Computed values

The (11-20) surface of BaF6Ni in R-3m (slab thickness = 3.7 Å) was studied in HSE06, where its calculated band gap equals 4.24 eV.
Within r2SCAN, Mg3Ir2RhGa3 in P-62m is found to have a formation energy of -0.53 eV per atom.
The (100) surface of zircon-type LuO4V in I41/amd (slab thickness = 7.0 Å) was studied in r2SCAN+D3(BJ)-ATM, where its electron affinity equals 4.17 eV.
Br2Cs2I4Ta in C2/m was studied in HSE06, where its density of states within about 0.2 eV of the Fermi level equals 0.373 states/eV per atom.
Within BLYP, the (110) surface of Ni4Ru in I4/m (slab thickness = 11.9 Å) is found to have a work function of 4.41 eV.
BaAu3Si in P21/m was studied in r2SCAN, where its density of states within about 0.4 eV of the Fermi level equals 0.359 states/eV per atom.
Al2Hf6Pt in P-62m was studied in HSE06, where its density of states within about 0.4 eV of the Fermi level equals 0.590 states/eV per atom.
Within MACE-MPA-0 (machine-learned potential), NaLuO2 in R-3m is found to have a formation energy of -3.04 eV per atom.
The (11-20) surface of BaPPd in P63/mmc (slab thickness = 4.2 Å) was studied in r2SCAN, where its surface energy equals 0.84 J/m².
An atomically thin sheet of PtS2Se4Ta2 in C2/m (2-layer stack) was studied in r2SCAN+D3(BJ), where its cleavage energy equals 0.46 J/m².
The (11-20) surface of MgPbSe3Sn in P3m1 (slab thickness = 8.3 Å) was studied in r2SCAN, where its ionization potential equals 4.96 eV.
Within r2SCAN+SOC, the (10-10) surface of La3Pt2In3 in P-62m (20.2 Å film) (remark: doubtful: it includes the strain energy of another functional's geometry) is found to have a surface energy of 1.15 J/m².
Within BEEF-vdW, a neutral Ca-on-Zn antisite (5-fold site) in Ca2Au4Zn3Sn in P-4m2 (30-atom cell, from the pure elements) (remark: doubtful: it includes the strain energy of another functional's geometry) is found to have a formation energy of 1.06 eV.
Within PET-OMAD-S (machine-learned potential), BaMgGaSn2 in I-4m2 (remark: without LO-TO splitting) is found to have a highest zone-center phonon frequency of 219 cm⁻¹.
A neutral Si interstitial in HfCoSi in P4/nmm (24-atom cell) was studied in HSE06, where its density of states within about 0.4 eV of the Fermi level equals 0.356 states/eV per atom.
Se incorporated on the I sublattice in a sheet of GeI2La2 (substituted fraction x = 1/14) was studied in PBEsol (remark: doubtful), where its work function equals 4.76 eV.